First-principles data

Q: What does HSE06 give for Hf₂IrN₂ [I4/mmm, no. 139]?
A: The theoretical E_gap is 0.00 eV.

Q: What does r²SCAN+U give for Rb₂NaUBr₆ [P2₁/c, no. 14]?
A: The site-projected magnetic moment of U is 2.78 Bohr magnetons.

Q: What does r²SCAN+rVV10 give for Ba₂LaAlTe₅ [Cmc2₁, no. 36]?
A: The Al–Te nearest-neighbor distance is 2.57 angstrom, the La–Te nearest-neighbor distance is 3.12 angstrom and the Ba–Te nearest-neighbor distance is 3.44 angstrom.

Q: What does r²SCAN+rVV10 give for Ba4As [Cm]?
A: The bulk modulus B0 is 15 GPa.

Q: What does r2SCAN give for Cu₅Au₂Ga₂ [P-1, no. 2]?
A: The N(EF) including spin-orbit coupling is 0.25 per eV per atom.

Task: estimate the r2SCAN result for Cr₂Ni₃Rh₃ [Pmmm, no. 47].
Answer: spectral extent of optical hyperbolicity 0.00 eV and mean imaginary dielectric constant ε₂ due to interband transitions at wavelengths of 800 to 2500 nm 47

Q: What does r²SCAN+rVV10 give for C12H10Br2CdN4S2 [C2/c]?
A: The volume is 12.2 Å³ per atom.

Task: estimate the r²SCAN+rVV10 result for RbScSnBr₆ [P312, no. 149].
Answer: principal component of the electric field gradient at the rubidium site -0.59 ×10²¹ V/m², EFG asymmetry (Rb) 0.00, Rb NQCC (absolute value) 1.92 MHz, max. NQR freq. (Rb) 0.960 MHz, principal component of the electric field gradient at the scandium site -0.29 ×10²¹ V/m² and EFG asymmetry (Sc) 0.00

Task: estimate the r2SCAN result for Mg6RhPd [I4/mmm].
Answer: reflectance at a wavelength of 450 nm 68 %, reflectance at a wavelength of 550 nm 62 %, reflectance at a wavelength of 633 nm 63 % and reflectance at a wavelength of 650 nm 65 %

Task: estimate the r2SCAN result for Ca2AuIn3 [Pmm2].
Answer: bare plasma frequency ωpl 4.90 eV, vF,rms 8.67 ×10⁵ m/s, ρ·λ 18.8 ×10⁻¹⁶ Ω m², lowest free-carrier plasma energy 3.26 eV, largest principal plasma frequency 7.02 eV and ρλ along the most favorable axis 10.1 ×10⁻¹⁶ Ω m²

Task: estimate the r2SCAN result for V4SiC2S [P-6m2].
Answer: volume 11.2 Å³ per atom

Task: estimate the r²SCAN+rVV10 result for Ba2CuCl6 [P21/c].
Answer: me* at 8° from c 19 m_e, effective electron mass in the b direction 29 m_e and mn* at 8° to the bc-plane normal 45 m_e

Q: What does r²SCAN+SOC give for LiCa2CuN2 [P42/mnm]?
A: The valence-band spin splitting is 0.00 meV, the linear spin-splitting coefficient for holes is 0.00 eV Å, the CB spin splitting is 0.00 meV and the conduction-band spin-splitting coefficient α is 0.00 eV Å.

Q: What does r2SCAN give for Mn₃Ru [Cmcm, no. 63]?
A: The σ_abs/V for a small spherical nanoparticle in water at λ = 400–700 nm is 12 μm²/μm³ and the σ_abs/V for a small spherical nanoparticle in water at λ = 700–1350 nm is 4.8 μm²/μm³.

Q: What does HSE06 give for Cs₂RbInF₆ [Fm-3m, no. 225]?
A: The theoretical E_gap is 7.56 eV.

Task: estimate the r2SCAN result for Ca₂NbN₃ [C2/c, no. 15].
Answer: enthalpy of formation -1.41 eV/atom

Task: estimate the r2SCAN result for Y2FeGe2 [C2/m].
Answer: volume 20.4 Å³ per atom

Task: estimate the r²SCAN+rVV10 shifted to the HSE06 gap result for Cs₄AsH [C2/c, no. 15].
Answer: long-wavelength limit of the optical refractive index n∞ 2.51, electronic dielectric constant 6.28, real part of the complex refractive index at 589 nm 2.77, static electronic birefringence 0.107, birefringence at 589 nm 0.093 and threshold energy for direct absorption of 1 per micrometer 1.46 eV

Q: What does r2SCAN give for ordered AcMg₀.₇₅Cd₀.₂₅ [P4/mmm, no. 123]?
A: The average volume of actinium atoms by Bader partitioning is 36.8 Å³, the average volume of magnesium atoms by Bader partitioning is 31.6 Å³ and the average volume of cadmium atoms by Bader partitioning is 37.0 Å³.

Q: What does r2SCAN give for SrNi₂Al₅ [Immm, no. 71]?
A: The elastic tensor component C44 is 49.8 GPa, the elastic tensor component C55 is 61.9 GPa and the elastic tensor component C66 is 80.7 GPa.

Task: estimate the r2SCAN result for Sc7Ni2Te2 [Imm2].
Answer: modulus of elasticity in shear 39.4 GPa, modulus of elasticity 101 GPa, Poisson's ratio (μ) 0.28, theoretical density 4.82 g/cm3, modulus of hydrostatic compression 77.1 GPa and universal elastic anisotropy index 0.17

Q: What does r2SCAN give for Pd₁₅PtSn₄ [P4/mmm, no. 123]?
A: The colour parameter L* is 84, the CIELAB a* is -2, the CIELAB b* is 3 and the C*ab is 4.

Q: What does r2SCAN give for Ag₅Ga₃ [Pmm2, no. 25]?
A: The enthalpy of formation is 0.04 eV/atom.

Task: estimate the r2SCAN result for YCrGa₅ [P4/mmm, no. 123].
Answer: modulus of elasticity in shear 49.1 GPa, modulus of elasticity 121 GPa, Poisson's ratio (μ) 0.23, theoretical density 6.33 g/cm3, modulus of hydrostatic compression 75.4 GPa and universal elastic anisotropy index 0.47

Q: What does r2SCAN give for ScNiRhPt [Pmmm, no. 47]?
A: The imaginary part of the interband dielectric function at 0.5 eV is 28, the imaginary part of the interband dielectric function at 0.75 eV is 35, the imaginary part of the interband dielectric function at 1 eV is 39, the imaginary part of the interband dielectric function at 1.25 eV is 33, the imaginary part of the interband dielectric function at 1.5 eV is 26 and the imaginary part of the interband dielectric function at 2 eV is 22.

Task: estimate the r²SCAN shifted to the HSE06 gap result for SrPuRuO₆ [P-31c, no. 163].
Answer: theoretical absorption threshold measured from the band-gap energy 0.26 eV, threshold energy for direct absorption of 10 per micrometer 2.68 eV, direct-transition absorption coefficient α(589 nm) 0.00 per μm and ideal solar cell efficiency for a 0.5 μm thick absorber with direct absorption only 11.2 %

Task: estimate the r2SCAN result for Ti₂Ta₄Nb₅ [P-1, no. 2].
Answer: elastic tensor component C45 3.2 GPa, elastic tensor component C46 5.5 GPa and elastic tensor component C56 -3.0 GPa

Q: What does r²SCAN+U give for mullite-type PrMn₂O₅?
A: The enthalpy of formation is -2.60 eV/atom.

Q: What does r2SCAN give for Au2ZrSn [I4/mmm]?
A: The bare plasma frequency ωpl is 5.70 eV, the vF,rms is 7.72 ×10⁵ m/s, the ρ·λ is 12.4 ×10⁻¹⁶ Ω m², the lowest free-carrier plasma energy is 5.32 eV, the largest principal plasma frequency is 6.39 eV and the ρλ along the most favorable axis is 10.4 ×10⁻¹⁶ Ω m².

Task: estimate the r2SCAN result for Sc₅ZnIn₄ [P4/mmm, no. 123].
Answer: bare plasma frequency ωpl 3.16 eV, vF,rms 4.09 ×10⁵ m/s, ρ·λ 25.2 ×10⁻¹⁶ Ω m², lowest free-carrier plasma energy 1.22 eV, largest principal plasma frequency 3.77 eV and ρλ along the most favorable axis 18.0 ×10⁻¹⁶ Ω m²

Task: estimate the r2SCAN result for Sc₄FeZn [C2/c, no. 15].
Answer: theoretical E_gap 0.00 eV

Task: estimate the r²SCAN shifted to the HSE06 gap result for SrBiO₂(NO₃) [Cm, no. 8].
Answer: refractive index at 589 nm at 12° to the c axis 1.91, RI at 589 nm (along b) 1.95 and n (λ = 589 nm, E at 11° to a) 1.95